Calculated properties

MoI₄ adsorbed on Si-terminated tetragonal MoSi₂(112) precovered with 4.0 N(CH₃)₂ per nm², 1.24 nm² cell
functional: optB88-vdW//rev-vdW-DF2
remark: the same calculation in rev-vdW-DF2 missed its lab check on clean surfaces; it may split as it lands
adsorption energy, with more negative values meaning stronger binding: -0.82 eV

interstitial H near the Al₂O₃/As-terminated GaAs(001) interface, 8.8 Å into the GaAs from interface 1, the upper As-terminated (001) face of GaAs against Al2O3, bonded to 1 As + 1 Ga at charge +1, bonded to 1 Ga at charge -1, Fermi level at the VBM of GaAs, against H2 molecules
functional: HISS
remark: one site in one model; not checked against measurements
formation energy for a defect charge of +1: 0.62 eV
formation energy for a defect charge of 0: 2.07 eV
formation energy for a defect charge of -1: 2.67 eV

(111)-oriented bixbyite In₂O₃ with a hydroxylated surface (bridging OH: 3.4 nm⁻²), band of the skeletal bend at Mo bonded to Cl and three O (mixed with the skeletal bend at In bonded to six O; In-O stretch of O bonded to In and Mo; 2 modes per cell) at the reacting site after the step O-H* + MoO2Cl2 → O-MoO2Cl* + HCl, 1.8 nm² cell
functional: r²SCAN+rVV10
remark: such values missed their lab check in r2SCAN+rVV10; the product may have lower forms
intensity-weighted band center in the harmonic approximation: 336 cm^-1
harmonic wavenumber after deuteration (H → D): 336 cm^-1

bare, unpassivated (101̄0) GaN, C atom (bonded to 3 H and C; one of 3 alike) of intact adsorbed AlEt3, coverage 1.01 per nm²
functional: r²SCAN on r²SCAN+rVV10 geometries
remark: at best metastable, as a reacted form is lower
ground-state QTAIM charge of C: -0.07 e
Bader charge of C with the core hole (hole charge included): -1.12 e
screening electrons gained by the adsorbate with the core hole (Bader count, which overstates charge transfer): 0.20
peak-to-peak variation of the initial-state carbon 1s shift among like atoms: 0.27 eV

low-k organosilicate glass (SiCOH) with a 1:1 CH3:Si ratio (Si₂₂C₂₂O₃₃H₆₆ supercell), reaction Si-CH3 + CH3OH → Si-OCH3 + CH4 of one molecule with one Si-CH3 bond, at one 1.84 Å bond picked as typical, with the attacked Si bonded to 3 O and 1 C, and the leaving C to 3 H and 1 Si at angles of 110°, 111° and 112° to the bond, with the molecule beside it, before it reacts
functional: r²SCAN+rVV10
remark: the glass is a bond-switching model
Bader charge on the attacked Si atom: 3.15 e
atoms-in-molecules (AIM) net charge of the leaving carbon: -0.80 e
Bader charge on the O atom of the molecule: -1.20 e
q_Bader(transferred H): 0.63 e

(101̄0) surface of AlN with one OH bonded to each outermost aluminum atom and one H to each outermost nitrogen atom, etch step *Al + *OH + HF(g) + H2O(g) → *Al-F + H2O(g) + H2O(g) (HF turning OH into H2O, with H2O as the proton's relay), 0.93 nm² cell
functional: transition-state theory on HSE06-D3(BJ)//r²SCAN+rVV10
remark: not checked against measurements; the products lie above the transition state; the surface is metastable, as it has a lower form
log₁₀[k(25 °C)/s⁻¹] for reaction from the adsorbed complex: 6.0
log₁₀[k(250 °C)/s⁻¹] for reaction from the adsorbed complex: 8.7
log₁₀[k(600 °C)/s⁻¹] for reaction from the adsorbed complex: 10.1

GeS₂ (amorphous), reaction Ge-S + H2S → Ge-SH + H-S of one molecule with one Ge-S bond, at one 2.15 Å bond picked for a low transition state, with the attacked Ge bonded to 3 S, and the leaving S to 2 Ge at an angle of 105° to the bond
functional: rev-vdW-DF2 on r²SCAN+rVV10 geometries
remark: the same calculation in r2SCAN+rVV10 missed its lab check on reaction energies; a learned potential made the glass; the attacked bond doesn't fully break
ΔE_rxn (vs. free molecule + empty glass, negative = favourable): -0.86 eV

hafnium zirconate in Pc, #7, complex formed by a scandium dopant on a hafnium site and a vacant oxygen site, polar orthorhombic phase, Hf and Zr in alternate (001) planes, charge +1, on the O site with 2 Hf at 2.04 to 2.13 Å and 1 Zr at 2.17 Å
functional: DFT (r2SCAN)
remark: such values missed their lab check, which had only other elements
initial-state Zr 3d core-level binding energy shift relative to the pristine crystal for an atom 3.2 Å from the defect center: 0.18 eV
initial-state Zr 3d core-level binding energy shift relative to the pristine crystal for an atom 5.5 Å from the defect center: 0.40 eV

amorphous 1:1:2 indium-gallium-zinc oxide, O atom (bonded to 2 In, 1 Ga and 1 Zn; 3.89 Å from the defect) at an O vacancy (charge 0; the missing O was bonded to 1 In and 2 Zn; nearest metals Zn at 1.9 Å, Zn at 2.0 Å, Ga at 2.7 Å, In at 2.7 Å and Zn at 3.5 Å)
functional: DFT (r2SCAN)
remark: not checked against measurements; a learned potential made the glass; with the core hole its sign may differ
O 1s binding energy shift in the initial-state approximation, relative to the O mean in the pristine film: 1.04 eV
O 1s binding energy shift without final-state effects, relative to the same atom in the absence of the defect: 0.15 eV

amorphous In-Zn oxide (In:Zn = 5:1), Zn atom (bonded to 4 O; 3.68 Å from the defect) at interstitial H (charge -1; as a hydroxyl; nearest metals Zn at 2.5 Å, Zn at 2.7 Å, In at 2.8 Å, In at 2.8 Å and In at 2.9 Å)
functional: DFT (r2SCAN)
remark: such values missed their lab check; a learned potential made the glass; it may ionize in a larger cell; metals trap two of the electrons, and in HSE06 such forms are almost never as stable as charge +1
⁶⁷Zn NMR quadrupolar coupling parameter C_Q: 21.0 MHz
EFG asymmetry parameter η: 0.89

corundum (aluminium oxide), complex formed by an yttrium dopant on an aluminum site and a vacant aluminum site, in its lowest form at each charge
functional: hybrid DFT (HSE06)
remark: not checked against measurements
lowest diagonal component of the elastic dipole tensor in its principal axes, for charge state -1 and a Fermi level at the valence band edge (positive if it swells the crystal): 16.0 eV
middle of the three eigenvalues of the elastic dipole P, charge state q = -1, Fermi level pinned at the VBM, P > 0 for expansion: 27.3 eV
largest principal value of the elastic dipole tensor in charge state -1 with the Fermi level at the VBM (positive for lattice expansion): 34.5 eV

GeSe (amorphous), one He atom, at one cell's lowest site, centred 2.96 Å from the nearest atom of the undisturbed glass, closest contact He to Se 3.08 Å, at rest
functional: r²SCAN+rVV10
remark: a learned potential made the glass
ω_harm of the guest (highest mode, fixed host): 210 cm^-1
2nd highest harmonic frequency from the guest-only partial Hessian: 170 cm^-1
rigid-host harmonic frequency ω of guest mode 3 (in descending order of frequency): 120 cm^-1

c-boron nitride, complex formed by a sulfur dopant on a nitrogen site and a vacant boron site, charge -1, spin 1/2, about C3v symmetry, nucleus: B with 4 N at 1.55 to 1.57 Å, 6.09 Å from the atom with the most spin, mean of 3 alike
functional: hybrid DFT (HSE06)
remark: in a test radical the isotropic part was over 25% off the all-electron value
smallest-magnitude principal value of the ¹¹B hyperfine tensor: 0.74 MHz
boron-11 HFC principal value (second largest in magnitude): 0.80 MHz
largest-magnitude principal value of the ¹¹B hyperfine tensor: 1.78 MHz
core-polarization contribution to the ¹¹B isotropic hyperfine coupling constant: -0.17 MHz

TaC in Fm-3m, added Cd atom, having taken the site of one C, which it pushed off
functional: DFT (r2SCAN)
q_Bader(Cd): -0.39 e
μ(Cd): 0 μ_B
relaxation volume ΔV_rel: 26.3 Å^3
minimum Cd-C distance: 2.09 Å
minimum Cd-Ta distance: 2.52 Å

van der Waals bilayer of monolayer GaSe-type InS on polar monolayer α-In₂Se₃-type In₂S₃, 1×1 on 1×1 cells, the polar layer strained to fit, the polar layer's dipole away from GaSe-type InS, which lies on its sixfold side
functional: r²SCAN+rVV10
remark: not checked against measurements
valence band offset (GaSe-type InS's edge minus the polar layer's): 0.786 eV
valence band edge of GaSe-type InS relative to the vacuum below the polar layer: -4.978 eV
conduction band offset (GaSe-type InS's edge minus the polar layer's): 1.263 eV
conduction band edge of GaSe-type InS relative to the vacuum below the polar layer: -2.825 eV

one additional Ag atom in an amorphous SiOₓ network with x = 1.5, charge -1, mean over cells' lowest sites
functional: DFT (r2SCAN)
remark: this method missed its lab check; the glass is a bond-switching model
nearest-neighbour distance from Ag: 2.35 Å

pristine Ru(0001), band of the rock of CH3 bonded to N (the 2nd highest in wavenumber of 3 such; one mode per cell) at the reacting site before the step NMe2* → NMe* + CH3* (earlier: NMe2 is adsorbed alone), 1.0 nm² cell
functional: DFT (PBEsol)
remark: such values missed their lab check in r2SCAN+rVV10
harmonic frequency: 1058 cm^-1

H/Ge(110) at a coverage of one H on every top-layer Ge atom, etch step (*Ge)(*GeH)2Ge(OH) + H2O(g) + NH3(g) → (*GeH)2Ge(OH)2 + *GeH + NH3(g) (H2O breaking the Ge-Ge back bond, with NH3 as the proton's relay), 1.36 nm² cell
functional: HSE06-D3(BJ)//r²SCAN+rVV10
remark: its k-points omit Γ, so the gap may be too wide
computed E_g of the thin slab before reaction, surface states included: 2.47 eV
highest occupied level of the slab relative to the vacuum level before reaction: -5.30 eV
E_LUMO (slab, before reaction, vs. vacuum): -2.83 eV
computed E_g (thin slab with surface states, after the step, any gaseous product desorbed): 2.49 eV
vacuum-aligned highest occupied level of the product slab, free of gaseous products: -5.25 eV
vacuum-aligned lowest unoccupied level of the product slab, free of gaseous products: -2.76 eV

Cu(CF3C(O)CC(CF3)O)(hfac) adsorbed on Al/Cu-terminated η2-CuAl(001) (axes b < c < a), hfac: hexafluoroacetylacetonate
functional: optB88-vdW//rev-vdW-DF2
remark: the same calculation in rev-vdW-DF2 missed its lab check; some starts fell apart, so it may be short-lived
E_form (ref. Cu(s), H₂O(g), CH₄(g), HF(g), H₂(g)): 14.22 eV

near-interface V_Ge in a SiO₂/Si₀.₅Ge₀.₅(001) stack (Si₀.₅Ge₀.₅ strained to the Si lattice), 3.7 Å into the Si0.5Ge0.5 from interface 1, at a site bonded to 1 Ge + 3 Si
functional: hybrid DFT (HSE06)
remark: one site in one model; shallow levels aren't counted
most stable defect charge state with the Fermi energy at the valence-band maximum of Si₀.₅Ge₀.₅: 0.00 e
equilibrium charge state with E_F at the conduction band edge of Si₀.₅Ge₀.₅: -2 e

hexagonal 2H-MoTe₂ (P63/mmc) with Mo sites 4.17% occupied by Ta (5.4×10²⁰ dopants/cm³), bulk layered crystal, periodic array of neutral dopants, at the undoped r2SCAN+rVV10 lattice, no spin-orbit coupling
functional: LAK on r²SCAN+rVV10 geometries
remark: the same calculation in HSE06 missed its lab check; the sampled k-points may miss some valleys
m*_opt (holes): 1.33 m_e
unscreened free-carrier plasma energy: 0.750 eV

dissociation of adsorbed Si₂H₆ into SiH₃SiH₂* and H* on the Ru/Si-terminated (110) surface of CsCl-type RuSi at a Cl precoverage of 7.2 nm⁻², 0.97 nm² cell
functional: rev-vdW-DF2
remark: not checked against measurements; the surface itself rearranges; the layer rearranges into a higher form than its reference, and a lower one may exist; an adsorbate has partly split
reaction energy for separately adsorbed reactants and products: 0.42 eV

first intermediate in the aqueous cleavage of the Si-N bond of Si(CH3)(NH2)2-NHSiH3 (a cluster model of SiCN) by HF with HCl, 3 further explicit waters, etchant at 1 mol/L, its parts already together, associative path; at this point: adduct
functional: B3LYP-D4/C-PCM
r(Si–N_leaving): 1.723 Å
interatomic distance between Si and F in the new bond: 1.726 Å
bond angle between the newly attached and departing groups: 90 degrees

amorphous 2:3:1 indium-gallium-zinc oxide, In atom (bonded to 5 O at 2.08 to 2.17 Å), defect-free, quenched sample 7
functional: LAK on r²SCAN geometries
remark: such values missed their lab check, which had only other elements; a learned potential made the glass; the sign means little, as η is near 1
C_Q (e²qQ/h) of ¹¹⁵In: 158 MHz

monoclinic ZrO2 in P21/c, Be on Zr's site, net spin 0 μB at charge 0 and 1 μB at charge -1, in a metastable form at charge -1
functional: HISS
remark: it has rearranged away from the named sites; the same atoms are lower as another defect; a lower electronic state was found; one charge is never the lowest (negative U); one vibration describes it poorly; the host also self-traps holes; from an extrapolated curve; such barriers missed their lab check, and real ones can be far lower
Marcus hole-capture barrier, q = -1: 0.15 eV

amorphous In-Zn-O with In:Zn = 2:1, In atom (bonded to 5 O at 2.08 to 2.29 Å), defect-free, quenched sample 7
functional: LAK on r²SCAN geometries
remark: such values missed their lab check, which had only other elements; a learned potential made the glass
C_Q (e²qQ/h) of ¹¹⁵In: -136 MHz

amorphous 1:4:1 indium-gallium-zinc oxide, Zn atom (bonded to 5 O; 3.90 Å from the defect) at an O vacancy holding one H (charge +1; as H on metal; the missing O was bonded to 1 In, 2 Ga and 1 Zn; nearest metals Ga at 1.8 Å, Zn at 2.1 Å, Ga at 2.3 Å, In at 2.4 Å and Ga at 3.5 Å)
functional: DFT (r2SCAN)
remark: not checked against measurements; a learned potential made the glass; without the cell's charged background, about 0.2 eV higher per unit of positive charge; with the core hole its sign may differ
Zn 1s binding energy shift in the initial-state approximation, relative to the Zn mean in the pristine film: -0.14 eV
Zn 1s binding energy shift without final-state effects, relative to the same atom in the absence of the defect: 0.07 eV

O vacancy with added H near the amorphous HfO₂/amorphous InGaZnO₄ interface, 6.3 Å into the amorphous InGaZnO4 from interface 1
functional: HISS
remark: one site in one model; the passivant doesn't stay bonded at the defect; its depth differs with its charge; not checked against measurements
binding energy of H relative to a free H atom (positive if bound), charge state +1 before and after binding: 4.12 eV

copper in Fm3̄m, #225, kink in the [011]-directed step bounding the (100) terrace, unreconstructed, from the vicinal (29 -5 3) surface with kinks 10.1 Å apart and terraces 9.1 Å wide
functional: LDA on rescaled PBEsol geometries
remark: the same calculation in r2SCAN+rVV10 missed its lab check; not converged with the slab's thickness or the k-mesh
average distance between independent, thermally generated kinks as estimated at 25 °C: 62 nm
average distance between independent, thermally generated kinks as estimated at 200 °C: 6.5 nm

product complex of the gas-phase abstraction SiH(N(CH3)2)3 + O → SiH(N(CH2)(CH3))(N(CH3)2)2 + OH, triplet
functional: PBE0-D3(BJ)//ωB97X-D3(BJ)
remark: not checked against measurements
enthalpy change from the free reactants at 298 K: -83.9 kJ/mol

near-interfacial O_i defect in the SiO₂-on-4H-SiC(112̄0) structure, 1.0 Å into the amorphous SiO2 from interface 2, bonded to 2 Si at charge +2, bonded to 2 Si at charge -2, Fermi level at the VBM of 4H-SiC, against O2 molecules
functional: HISS
remark: one site in one model; not checked against measurements
formation energy for a defect charge of 0: -1.06 eV

Ir_3 supported on non-terminated Si(100) with a p(2×2) buckled-dimer structure, lowest form found, including any reaction with the surface
functional: r²SCAN+rVV10
remark: this method missed its lab check; an atom lies within the surface; the lowest form lies wholly beneath the top layer; it reacts with the surface, and a lower structure may well be missing
E_b = [n E_adatom/slab − E_cluster/slab − (n − 1) E_slab]/n: 0.32 eV
E/atom above the bulk metal: -0.15 eV